Li2FeO3 [Cmc21], +2% biaxial strain in the (100) plane / GGA-PBEsol (remark: doubtful) / hole mass (harmonic mean over directions): 3.751 m_e
WMoS2Se2 [P-6m2] / PBE+D3(BJ) / hole mass (harmonic mean over directions): 0.750 m_e
ordered SnS<sub>1.25</sub>Se<sub>0.75</sub> [P3m1] / r²SCAN / hole mass (harmonic mean over directions): 0.603 m_e
Sr<sub>2</sub>SnTiO<sub>6</sub> [Fm-3m], P = 5 GPa / GGA-PBE / hole mass (harmonic mean over directions): 1.116 m_e
HfGeO<sub>4</sub> [P-4m2] / GGA-PBEsol (remark: doubtful) / hole mass (harmonic mean over directions): 1.595 m_e
BaNb<sub>2</sub>Bi<sub>2</sub>O<sub>11</sub> [R-3m] / GGA-PBE (remark: doubtful) / hole mass (harmonic mean over directions): 4.746 m_e
Al2NP [P-6m2] / LDA / hole mass (harmonic mean over directions): 1.165 m_e
CuP<sub>2</sub>SbSe<sub>6</sub> [P-31c], biaxial ε<sub>∥</sub> = -0.8%, (11-20) plane / PBE+D3(BJ) (remark: doubtful) / hole mass (harmonic mean over directions): 0.390 m_e
AlB<sub>3</sub>N<sub>3</sub>P [Imm2] / GFN1-xTB (tight binding) / hole mass (harmonic mean over directions): 1.111 m_e
zircon-type LuVO4 [I41/amd] / GGA-PBEsol (remark: doubtful) / hole mass (harmonic mean over directions): 4.243 m_e
ordered Cd<sub>0.875</sub>Zn<sub>0.125</sub>S [P3m1], biaxial ε<sub>∥</sub> = -0.8%, (11-20) plane / LDA / hole mass (harmonic mean over directions): 0.302 m_e / energy relative to the unstrained cell: 0.841 meV/atom / mean in-plane stress, positive in tension: -0.706 GPa
Y<sub>2</sub>Al<sub>3</sub>BN<sub>6</sub> [P3m1] / RPBE / hole mass (harmonic mean over directions): 0.942 m_e
ordered Sn<sub>0.5</sub>Si<sub>0.5</sub>O<sub>2</sub> [I4<sub>1</sub>md] / r²SCAN / hole mass (harmonic mean over directions): 1.412 m_e
cinnabar-type HgTe / GLLB-SC / hole mass (harmonic mean over directions): 0.684 m_e [lab value: HgTe (F-43m): hole mass 0.5 m_e (density-of-states)]
h-BN, P = 1.5 GPa / GLLB-SC (remark: doubtful) / hole mass (harmonic mean over directions): 1.456 m_e
NaBiNH [R3m] / rev-vdW-DF2 / hole mass (harmonic mean over directions): 0.518 m_e
K<sub>2</sub>Na<sub>2</sub>H<sub>4</sub>SeS<sub>3</sub> [Cm], under +2.25% shear between [100] and [010] / r²SCAN / hole mass (harmonic mean over directions): 0.959 m_e / energy relative to the unstrained cell: 0.474 meV/atom / shear stress: 0.321 GPa
AlNbO<sub>4</sub> [P2/c] / r²SCAN (remark: doubtful) / hole mass (harmonic mean over directions): 2.195 m_e
GaAlAs2 [Cm], -0.8% uniaxial strain along [100] / PW91 / hole mass (harmonic mean over directions): 0.164 m_e
CuH<sub>2</sub>N [I-4], P = 2 GPa / r²SCAN / hole mass (harmonic mean over directions): 2.640 m_e
K<sub>3</sub>Cl<sub>2</sub>I [P-6m2], P = 8 GPa / WC / hole mass (harmonic mean over directions): 0.675 m_e
ScIn2AlO6 [P-6m2], on the lattice of ScGa2AlO6 / r2SCAN+rVV10 (remark: doubtful) / hole mass (harmonic mean over directions): 2.432 m_e
ordered In<sub>0.25</sub>Ga<sub>0.125</sub>Al<sub>0.625</sub>N [P3m1] / LAK / hole mass (harmonic mean over directions): 0.851 m_e
CaSnZr<sub>2</sub>S<sub>6</sub> [P4/mmm] / GGA-PBE / hole mass (harmonic mean over directions): 0.689 m_e
NaBiHf<sub>2</sub>O<sub>6</sub> [P4mm] / GGA-PBEsol (remark: doubtful) / hole mass (harmonic mean over directions): 1.808 m_e
SbSI [Pnma], under +4.5% shear between [010] and [100] / r2SCAN+rVV10 / hole mass (harmonic mean over directions): 0.488 m_e
ScInSi<sub>2</sub>O<sub>7</sub> [C2], P = 12 GPa / GGA-PBEsol / hole mass (harmonic mean over directions): 2.018 m_e
ScBiSb<sub>2</sub>Se<sub>2</sub>Te<sub>4</sub>, 2D slab, -1.5% uniaxial strain along the shortest lattice vector / GGA-PBE / hole mass (harmonic mean over directions): 0.413 m_e / energy relative to the unstrained cell: 1.361 meV/atom / uniaxial stress, positive in tension: -0.928 N/m
ordered AlAs<sub>0.5</sub>Sb<sub>0.5</sub> [F-43m], biaxial ε<sub>∥</sub> = -1.5%, (001) plane / GGA-PBEsol / hole mass (harmonic mean over directions): 0.189 m_e / energy relative to the unstrained cell: 3.496 meV/atom / mean in-plane stress, positive in tension: -1.431 GPa
BaCdF<sub>4</sub> [R-3m] / GGA-PBE (remark: doubtful) / hole mass (harmonic mean over directions): 3.889 m_e
MnPS<sub>3</sub> [C2/m], +1.5% uniaxial deformation along [010] / rev-vdW-DF2 (remark: doubtful) / hole mass (harmonic mean over directions): 1.077 m_e
ordered Cd<sub>0.5</sub>Zn<sub>0.5</sub>SiO<sub>3</sub> [R3] / GGA-PBEsol (remark: doubtful) / hole mass (harmonic mean over directions): 2.041 m_e